TaB [Cmcm], (010)-oriented single crystal, current in the (010) plane at 90° to [001], completely diffuse boundary scattering at the surfaces by r²SCAN + a Boltzmann size-effect model (remark: not checked against measurements; its bulk resistivity comes from a calculation that missed its lab check) => square-wire resistivity at 295 K (5 nm wide) 59.9 μΩ cm, square-wire resistivity at 295 K (10 nm wide) 35.6 μΩ cm, square-wire resistivity at 295 K (20 nm wide) 23.3 μΩ cm
w-InN, N-site H (HN), defect charge +2, concentration 1e20 cm⁻³, carrier-phonon scattering not included by r²SCAN + T-matrix and Boltzmann transport (remark: this method missed its lab check on dopants that give free carriers; the defect's scattering is probably a little low; rough, as an atom is too loosely held to be harmonic) => mean phonon-defect scattering rate (0.5 THz) 0.060 ns⁻¹, mean phonon-defect scattering rate (1 THz) 3.0 ns⁻¹, mean phonon-defect scattering rate (1.5 THz) 270 ns⁻¹, mean phonon-defect scattering rate (2 THz) 43 ns⁻¹, mean phonon-defect scattering rate (3 THz) 62 ns⁻¹, mean phonon-defect scattering rate (4 THz) 59 ns⁻¹
β-Si3N4, Si-site Cr (CrSi), total spin moment of 2 μB in the 0 charge state and 3 μB in the -1 charge state by DD-r²SCAN (remark: such values missed their lab check) => emission width at 0 K (electron capture at charge 0) 0.64 eV, emission width at 0 K (hole capture at charge -1) 0.62 eV
gaseous Si(SH)2, name: bis(sulfanyl)silicon by ωB97X-D3(BJ) => Si-S distance (center to ligand) 2.128 Å, S-Si-S angle 95 degrees
amorphous phase of In-Ga-Zn-O with 4:2:3 cation stoichiometry, Zn atom (bonded to 4 O; 3.05 Å from the defect) at interstitial H (charge -1; as H on metal; nearest metals Zn at 1.7 Å, In at 2.0 Å, Ga at 2.5 Å, Zn at 3.0 Å and In at 3.1 Å) by DFT-r2SCAN (remark: not checked against measurements; a learned potential made the glass; usually not the lowest form at this charge; includes a lasting rearrangement of the glass; without the cell's charged background, about 0.2 eV higher per unit of positive charge; with the core hole its sign may differ) => initial-state Zn 1s binding-energy shift (relative to its element's mean in the defect-free film) 0.12 eV, initial-state Zn 1s binding-energy shift (relative to the same atom without the defect) 0.18 eV
amorphous SiO2 with 4.1 OH per nm², reaction [C2F3O2]* + MoO2Cl2 → Cl* + [C2F3O2]MoO2Cl at a full inhibitor layer of CF3COOH (bound by CF3COOH + OH* → C2O2F3* + H2O; 3.4 per nm²), 1.45 nm² cell, gas at 10 Pa by transition-state theory on HSE06-D3(BJ)//r²SCAN+rVV10 (remark: not checked against measurements; one patch of a glass that a learned potential made; the slab has a lower form; with estimated vibrations) => log10 of the rate constant of the reaction from the adsorbed state in s⁻¹ (400 °C) -1.8
reaction Al(CH3CH(CH2)CH3)3(g) + RuO4(g) → RuAl(s) + 3/2 CH3CH(CH3)CH3(g) + 3/2 CH3C(CH2)CH3(g) + 2 O2(g) by r²SCAN+rVV10//rev-vdW-DF2 (remark: this method missed its lab check, putting depositions too far uphill) => electronic reaction energy 1.36 eV, reaction free energy with each gas at 1 bar (200 °C) -0.91 eV, reaction free energy with each gas at 1 bar (300 °C) -1.36 eV, reaction free energy with each gas at 1 bar (400 °C) -1.80 eV
free-standing cubic (P-43m) ZrO2(111) slab with 8 cation layers, bare slab, symmetry preserved by r²SCAN+rVV10 (remark: the same calculation in HSE06 missed its lab check; keeps its phase only while its symmetry is held; the k-mesh can miss a band edge) => ionisation energy (from the bulk band edge, face with the higher vacuum level) 7.64 eV, ionisation energy (from the bulk band edge, face with the lower vacuum level) 7.56 eV
the reaction Ru(CO)2* → Ru(CO)* + CO* on Ru(10-15) by optB88-vdW//rev-vdW-DF2 (remark: the same calculation in rev-vdW-DF2 missed its lab check) => activation barrier from the adsorbed reactant 0.02 eV
InGaZnO4 [P2/m], complex of the H interstitial and a Ga monovacancy (H(i)–V(Ga)), Ga and Zn ordered in rows, charge -1, spin 1/2, about C1 symmetry, nucleus: Zn with 4 O at 1.96 to 2.00 Å, 2.0 Å from the atom with the most spin by DD-PBE0 on HSE06 geometries (remark: this charge is never the stable one) => quadrupole coupling eQVzz/h of ⁶⁷Zn 10.7 MHz, net spin on the atom (in its Voronoi cell) 0.003 electrons
the gas-phase dissociation triaz⁻ → (CH3)2CHNNN + iPr⁻, parent molecule: the neutral radical of the 1,3-diisopropyltriazenido ligand by ωB97M-V//ωB97X-D3(BJ) (remark: not checked against measurements) => dissociation energy at 0 K 2.86 eV
amorphous ternary oxide containing indium and zinc in a mole ratio of 1 to 5, Zn atom (bonded to 5 O; 3.57 Å from the defect) at an O vacancy (charge +2; the missing O was bonded to 3 In and 2 Zn; nearest metals In at 2.5 Å, In at 2.5 Å, Zn at 2.5 Å, In at 2.6 Å and Zn at 2.7 Å) by HSE06 on r²SCAN geometries (remark: such values missed their lab check; a learned potential made the glass; the sign means little, as η is near 1) => quadrupole coupling C_Q of ⁶⁷Zn -17.2 MHz